Simulation summary

Ca7 Mg1 (I4/mmm) by DFT-r2SCAN → unscreened free-electron (Drude) plasma energy 3.73 eV, minimum unscreened ħω_p over polarizations 3.54 eV, lowest plasmon energy ħω_pl 4.21 eV, width of the transparent region above the plasmon frequency 0.00 eV, plasmonic figure of merit −ε′/ε″ at 633 nm 2.3, solar-weighted absorptance of an optically thick sample 24 %
As2 Ce1 Mg1 Ni2 (P3̄m1) by DFT-r2SCAN → plasma frequency ωp 2.45 eV, √⟨v_F²⟩ 2.46 ×10⁵ m/s, ρ·λ 22.7 ×10⁻¹⁶ Ω m², lowest plasma frequency ωp 2.18 eV, plasma frequency along the direction where it is highest 2.57 eV, resistivity × MFP along the best axis 21.5 ×10⁻¹⁶ Ω m²
CaMg6VO8 (P4/mmm) by r2SCAN+U → rate of change of the band gap with pressure 36.6 meV/GPa, calculated band-gap deformation potential dE_g/d ln V -5.79 eV, d(log moment)/d(log volume) 0.15, bulk modulus −V(∂P/∂V) 158 GPa
Ca1 Cu4 Ge1 (F4̄3m) by DFT-r2SCAN → B/G 2.53, speed of longitudinal sound waves 4.73 km s⁻¹, sound velocity vT (shear mode) 2.41 km s⁻¹, average sound velocity 2.70 km s⁻¹, Debye temp. 328 K, theoretical minimum κL 0.89 W/mK
YCu4Sn (F-43m) by DFT-r2SCAN → plasma frequency ωp 4.67 eV, √⟨v_F²⟩ 4.90 ×10⁵ m/s, ρ·λ 11.7 ×10⁻¹⁶ Ω m²
As1 H1 S2 (Pna2₁) by r2SCAN+rVV10 → energy offset between the first and second valence bands 0.00 eV
Mn2 Pd8 S1 (P4/mmm) by DFT-r2SCAN → electric field gradient Vzz at Mn -0.03 ×10²¹ V/m²
Cl5 F1 Os1 Rb2 (I4mm) by r2SCAN+rVV10 → formation enthalpy -1.68 eV atom⁻¹
Ge3 Sc8 Se1 Te4 (R3̄m) by DFT-r2SCAN → Sc 3d orbital occupancy per atom 1.8, normalized first moment of the occupied Sc 3d projected density of states about EF -2.65 eV, Ge 4s orbital occupancy per atom 1.5, normalized first moment of the occupied Ge 4s projected density of states about EF -8.64 eV, Ge 4p orbital occupancy per atom 3.5, normalized first moment of the occupied Ge 4p projected density of states about EF -2.15 eV
Y2Pd3Al5 (Ibam) by DFT-r2SCAN → single-crystal elastic constant C11 173 GPa, single-crystal elastic constant C12 89.6 GPa, single-crystal elastic constant C13 64.2 GPa, single-crystal elastic constant C22 159 GPa, single-crystal elastic constant C23 86.6 GPa, single-crystal elastic constant C33 164 GPa
Cl7 Cu1 Mn2 Rb1 (I4̄m2) by r2SCAN+U → distance between the nearest copper and chlorine atoms 2.34 Å, distance between the nearest manganese and chlorine atoms 2.44 Å, distance between the nearest rubidium and chlorine atoms 3.41 Å
Ir2 Mg3 Rh1 Sn3 (P6̄2m) by DFT-r2SCAN → product of resistivity and electron mean free path along the least favourable axis 16.5 ×10⁻¹⁶ Ω m²